[PET-MAD-S 1.6 (machine-learned potential)] Pb2CGe (P3m1, #156): lowest optical phonon at the zone centre (negative if imaginary) = 42.68 cm⁻¹
[PBEsol] K2BiNbO6 (Pmm2): lowest optical phonon at the zone centre (negative if imaginary) = -171.2 cm⁻¹
[PBEsol] TiO2 (P42/mnm, #136), lattice fixed to that of HfO2: lowest optical phonon at the zone centre (negative if imaginary) = -323.0 cm⁻¹, mean electronic relative permittivity = 8.743, long-wavelength refractive index (mean over directions) = 2.957 [measured: unstrained TiO2 (rutile, P42/mnm): electronic permittivity = 7.37 (weighted mean over directions), refractive index = 2.71 (average)]
[r2SCAN] ThCN (C2/m, #12), -1% equibiaxial strain in (100): lowest optical phonon at the zone centre (negative if imaginary) = 92.86 cm⁻¹, mean electronic relative permittivity = 6.591, long-wavelength refractive index (mean over directions) = 2.567
[PET-OMat-S (machine-learned potential)] PbCr3P (P-421m, #113): lowest optical phonon at the zone centre (negative if imaginary) = -85.82 cm⁻¹
[PET-OMat-S (machine-learned potential)] Pd5Pt (Pmmm, #47): lowest optical phonon at the zone centre (negative if imaginary) = 52.56 cm⁻¹
[PBE] 2H-GaP: lowest optical phonon at the zone centre (negative if imaginary) = 77.18 cm⁻¹
[CHGNet 0.3.0 (machine-learned potential)] CsYMoWO8 (P3m1): lowest optical phonon at the zone centre (negative if imaginary) = 23.98 cm⁻¹